Simulation summary

When trigonal Te (10-11) (P3121) (9.5 Å thick film) is calculated with PBEsol+SOC (remark: doubtful: it includes the strain energy of another functional's geometry), the specific surface energy is 0.21 J/m².

When the (110) surface of IrSn4 (Ccce) (8.4 Å film) is calculated with PET-OMat-S (machine-learned potential), the specific surface energy is 0.67 J/m².

We ran PBE on the (1 1 0) face of cubic niobium iron antimonide (NbFeSb) (F-43m) (8.4 Å thick film) (remark: doubtful) and found that its specific surface energy is 1.91 J/m².

We ran PBEsol on orthorhombic intermetallic LaSn2 (1 0 0) (Cmmm) (6.8 Å thick film) and found that its specific surface energy is 0.99 J/m².

We ran WC on the (0 0 1) face of cubic potassium fluoride (KF) (Fm-3m) (21.3 Å thick film) (remark: doubtful: it includes the strain energy of another functional's geometry) and found that its specific surface energy is 0.17 J/m².

When trigonal intermetallic CrFe2 (10-10) (P-3m1) (6.9 Å thick film) is calculated with PBEsol, the specific surface energy is 3.37 J/m².

When the (111) surface of AgCo3 (Pm-3m) (4.3 Å film) is calculated with EAM (force field), the specific surface energy is 1.45 J/m².

We ran EAM (force field) on the (010) surface of CoPt2Ni2 (Imm2) (5.4 Å film) and found that its specific surface energy is 2.35 J/m².

We ran PET-OMAD-S (machine-learned potential) on the (11-20) surface of RuRh (R-3m) (6.7 Å film) and found that its specific surface energy is 2.87 J/m².

We ran PBEsol on tetragonal intermetallic HfGa2 (0 0 1) (I41/amd) (12.6 Å thick film) and found that its specific surface energy is 1.52 J/m².

We ran BLYP on cubic intermetallic LiCd (0 0 1) (Fd-3m) (11.3 Å thick film) (remark: doubtful: it includes the strain energy of another functional's geometry) and found that its specific surface energy is 0.39 J/m².

We ran LDA on the (1 0 0) face of rutile (TiO2) (6.9 Å thick film) (remark: doubtful: it includes the strain energy of another functional's geometry) and found that its specific surface energy is 1.22 J/m². Experiment gives TiO2 (rutile, P42/mnm) a mean surface energy of 2.2 J/m² (surface enthalpy).

When NiAs-type CrSb (10-10) (10.1 Å thick film) is calculated with MACE-MPA-0 (machine-learned potential), the specific surface energy is 0.85 J/m².

We ran r²SCAN on o-HfO2 (1 0 0) (Pca21) (7.8 Å thick film) (remark: doubtful: it includes the strain energy of another functional's geometry) and found that its specific surface energy is 1.55 J/m².

We ran PBEsol on tetragonal intermetallic MnFePdNi (1 1 0) (P4mm) (7.6 Å thick film) and found that its specific surface energy is 2.07 J/m².

When the (11-20) surface of delafossite PdCoO2 (R-3m) (7.0 Å film) is calculated with PBEsol, the specific surface energy is 1.71 J/m².

When the (10-10) face of trigonal gold copper antimonide (AuCuSb2) (P-3m1) (7.5 Å thick film) is calculated with PET-MAD-S 1.6 (machine-learned potential), the specific surface energy is 0.34 J/m².

When monoclinic TiHfGeSi3 (1 0 0) (C2) (4.3 Å thick film) is calculated with PBE (remark: doubtful: it includes the strain energy of another functional's geometry), the specific surface energy is 1.46 J/m².

When α-NaFeO2-type HfSrN2 (11-20) (R-3m) (6.6 Å thick film) is calculated with PW91 (remark: doubtful: it includes the strain energy of another functional's geometry), the specific surface energy is 1.42 J/m².

When the (010) surface of TlVO3 (Pbcm) (21.9 Å film) is calculated with r²SCAN, the specific surface energy is 0.25 J/m².

When gamma-AlTi (1 1 0) (7.9 Å thick film) is calculated with EAM (force field), the specific surface energy is 1.18 J/m².

When the (1 0 1) face of tetragonal cobalt nickel silicide (CoNiSi4) (P4/mmm) (6.2 Å thick film) is calculated with PBEsol, the specific surface energy is 1.50 J/m².

When tetragonal Al5As4Sb (1 0 0) (I-4m2) (8.2 Å thick film) is calculated with PBEsol, the specific surface energy is 0.74 J/m².

We ran PET-OMat-S (machine-learned potential) on tetragonal intermetallic PtNi3 (1 1 0) (P4/mmm) (3.7 Å thick film) and found that its specific surface energy is 2.13 J/m².

We ran PET-OMat-S (machine-learned potential) on orthorhombic Zn2SrBaO2S2 (0 1 0) (Amm2) (9.6 Å thick film) and found that its specific surface energy is 0.63 J/m².

We ran MACE-MPA-0+D3(BJ) (machine-learned potential) on orthorhombic Al3N2P (1 0 0) (Imm2) (5.0 Å thick film) and found that its specific surface energy is 1.77 J/m².

We ran r²SCAN on hcp Fe (0001) (P63/mmc) (15.4 Å thick film) (remark: doubtful: it includes the strain energy of another functional's geometry) and found that its specific surface energy is 3.16 J/m². When Fe (phase not stated) is measured, the mean surface energy is 1.95 J/m² (solid-vapor surface).

When tetragonal GaBP2 (1 0 0) (P-4m2) (8.8 Å thick film) is calculated with MACE-MPA-0 (machine-learned potential), the specific surface energy is 0.73 J/m².

We ran PBEsol on the (0 1 0) face of orthorhombic strontium arsenide (Sr3As4) (Fdd2) (13.3 Å thick film) and found that its specific surface energy is 0.55 J/m².

When the (11-20) surface of Mn2IrCoGe2 (P-6m2) (6.2 Å film) is calculated with PBEsol, the specific surface energy is 1.75 J/m².

When zinc-blende InSb (1 1 0) (9.2 Å thick film) is calculated with LAK (remark: doubtful: it includes the strain energy of another functional's geometry), the specific surface energy is 0.43 J/m².

We ran MACE-MPA-0 (machine-learned potential) on the (001) surface of MgO (Fm-3m) (8.5 Å film) and found that its specific surface energy is 0.74 J/m². Measurements on it find a surface energy of 1.15 J/m² (single crystal, (001) face, 298 K, in air, cleavage).